Compound & Symmetry & System & Theory & Remark & Result \\
\hline
ZrNb3C3 & R3m, #160 & - & DFT (r2SCAN) & - & density of electronic states g(E) within roughly 0.4 eV on either side of the Fermi level 0.519 states/eV per atom \\
V4MnAl & P4/mmm, #123 & Ti incorporated on the vanadium sublattice (next to 4 Al, 1 Mn and 9 V), 1 out of 16 & DFT (r2SCAN) & - & substitutional energy -0.21 eV \\
Sr2Ca2MgIn3 & R3m, #160 & - & PBEsol+D3(BJ) & doubtful: it includes the strain energy of another functional's geometry & formation energy per atom -0.40 eV/atom \\
Ti2Mo6CN3 & C2 & neutral Mo vacancy (next to 3 N), 36-atom cell, from the pure elements & MS-PBEl & doubtful: it includes the strain energy of another functional's geometry & energy of formation 2.55 eV \\
Cs3K3Te2SSe3 & R3, #146 & - & SevenNet-0 (machine-learned potential) & - & isotropic shear modulus μ (Hill approximation) 3.70 GPa; modulus of elasticity (Hill average) 9.57 GPa; maximum zone-centre phonon frequency ω_max of the modelled cell 383.5 1/cm; CsKTeSe–CsKSSe mixing energy (P3m1 endmembers as reference) 1.706 meV/atom; ν (Hill average) 0.291; longitudinal wave speed c_L in a polycrystal 1.937 km/s \\
Pb2Sn2S3Se & P4mm & (110) surface, 11.7 Å film & HISS+SOC & - & calculated energy band gap 1.71 eV \\
alpha-As2Te3 & C2/m, #12 & Re incorporated on the Te sublattice (site 1 of 3), 1 out of 18 & PET-OMat-S (machine-learned potential) & doubtful: it includes the strain energy of another functional's geometry & substitutional energy 2.64 eV \\
CrAlSe3 & P21/m, #11 & - & rVV10 & - & incompressibility 30 GPa \\
hexagonal YH3O3 (0001) surface & - & 7.0 Å thick & HSE12s & - & CBM depth below vacuum 1.09 eV \\
MnAlGe (100) surface & Pnma, #62 & 9.3 Å thick & DFT (PBEsol) & doubtful & surface energy σ 2.17 J m⁻² \\
W9Tl2Si16 & P1, #1 & near configuration & SCAN+rVV10 & doubtful: it includes the strain energy of another functional's geometry & pair interaction energy E_int (negative values indicate attraction) -0.402 eV \\
Fe4Al3Si & P4/mmm & Pb substituting for Al (14-fold site), 1 in 12 & DFT (PBEsol) & - & unit-cell edge length a 2.825 Å; unit-cell edge length c 11.45 Å; ⟨d_NN⟩ (dopant site, 14-fold coordination) 2.696 Å; relative change in volume per atom 2.598 % \\
1T-ZrTe2 & P-3m1 & Lu substituting for Zr, 1 in 9 & r2SCAN+rVV10 & doubtful: it includes the strain energy of another functional's geometry & substitutional energy -0.49 eV \\
LaAuSTe & R-3m, #166 & sheet, 1L & optB86b-vdW & - & work function φ 5.09 eV \\
MgNiO3 (001) surface & Pnma, #62 & 9.7 Å thick & DFT (PBEsol) & - & density of electronic states g(E) within roughly 0.2 eV on either side of the Fermi level 0.405 states/eV per atom \\
Sn3Si6C (100) surface & Imm2, #44 & 7.8 Å thick & DFT (PBEsol) & - & work function φ 4.40 eV \\
KZrTe2 & R3m, #160 & - & MACE-MPA-0 (machine-learned potential) & - & formation energy per atom -1.00 eV/atom \\
ZrZn3 & P63/mmc, #194 & neutral Zn vacancy, in the zinc-rich limit, using a cell of 24 atoms & r2SCAN+SOC & - & energy of formation 1.57 eV \\
V2Pt & Fmmm, #69 & - & DFT (PBEsol) & doubtful: it relaxed to a cell whose proportions differ from the given one's by over 8% & incompressibility 245 GPa \\
FrPbBi (010) surface & Imm2, #44 & 14.3 Å thick & DFT (PBEsol) & - & surface energy σ 0.19 J m⁻² \\
Hf2Ta2C3N & Pmmm, #47 & neutral N antisite on the C site (next to 2 Hf and 4 Ta), 32-atom host supercell & r2SCAN+SOC & - & density of electronic states g(E) within roughly 0.4 eV on either side of the Fermi level 0.241 states/eV per atom \\
PtCu6 & I4/mmm, #139 & - & DFT (r2SCAN) & - & density of electronic states g(E) within roughly 0.2 eV on either side of the Fermi level 0.320 states/eV per atom \\
4Hb-TaS2 & P63/mmc, #194 & sheet, 3 layers thick & HISS+SOC & - & calculated energy band gap 0.00 eV \\
Sc3Se2 & Pnma, #62 & - & DFT (r2SCAN) & - & density of electronic states g(E) within roughly 0.4 eV on either side of the Fermi level 0.577 states/eV per atom \\
ZnAl2Se4 & I-42m & (101) surface, 14.6 Å film & BLYP & - & E_vac − E_VBM 5.67 eV \\
Pb6S5Se & Pmmm, #47 & neutral S vacancy (site 1 of 3), 24-atom host supercell & DFT (PBEsol) & - & calculated E_gap (HOMO-LUMO) 0.000 eV \\
Be2CuGaS4 & I-42m, #121 & - & hybrid DFT (HSE06) & - & electron band mass 0.42 m0 \\
Zr5Fe4Co (110) surface & P4/mmm, #123 & 8.8 Å thick & r2SCAN+rVV10 & - & density of electronic states g(E) within roughly 0.2 eV on either side of the Fermi level 0.920 states/eV per atom; maximum site-projected spin moment 2.510 μB \\
Si3Ge2C3 & C2, #5 & - & PET-OMAD-S+D3(BJ) (machine-learned potential) & - & isotropic shear modulus μ (Hill approximation) 112.7 GPa; modulus of elasticity (Hill average) 273.2 GPa; Si5C3–Ge5C3 mixing energy (I-42m endmembers as reference) 37.34 meV/atom; ν (Hill average) 0.212; empirical Vickers hardness estimate 17.01 GPa; longitudinal wave speed c_L in a polycrystal 8.497 km/s \\
Sc2Cu2Sn (110) surface & Cmmm, #65 & 11.9 Å thick & hybrid DFT (HSE06) & - & calculated energy band gap 0.00 eV \\
Pd7AlGe2 (100) surface & I4/mmm, #139 & 8.0 Å thick & r2SCAN+D3(BJ)-ATM & - & surface energy σ 1.58 J m⁻² \\
Zr3Ti2NbSn2Pb & Amm2, #38 & - & DFT-LDA & doubtful: it includes the strain energy of another functional's geometry & formation energy per atom -0.35 eV/atom \\